compound, case, method, remark, result
non-crystalline InGaZnO₄, "one He atom, at the bottleneck of one simulation cell, in a ring of 3 Ga, 2 In, 1 Zn and 6 O atoms, centered 1.22 Å from the nearest atom of the unperturbed glass, shortest contact He–O 2.02 Å", r²SCAN+rVV10, a learned potential made the glass; bonds of the glass change, jump distance 2.9 Å; maximum net host-atom displacement Δr_max for the jump 0.1 Å; energy barrier for that single jump from its higher-energy side at coarser settings 0.54 eV; energy barrier for that single jump from its lower-energy side at coarser settings 0.85 eV
gas-phase electron-impact dissociative ionization e + SiHClBr₂ → SiClBr₂⁺ + H + 2e, -, CCSD(T)//ωB97X-D3(BJ), not checked against measurements, thermodynamic threshold (T = 0 K) 11.47 eV
reaction Ir(EtCp)(cod)* → Ir(cyclo[C(CHCH3)CHCHCHCH])(cod)* + H* on Ir(111), "cod: 1,5-cyclooctadiene", RPBE//rev-vdW-DF2, this method puts whole depositions too far uphill, energy of reaction with all species adsorbed separately -1.21 eV
pristine wurtzite ZnO(10-10), "reaction WF6 → WF5* + F* (dissociative adsorption), 1.34 nm² supercell", ωB97M-V//r²SCAN+rVV10, not checked against measurements, "pre-reaction adsorption energy, negative when bound -2.26 eV; energy change on going from the separated reactants to the product -2.02 eV"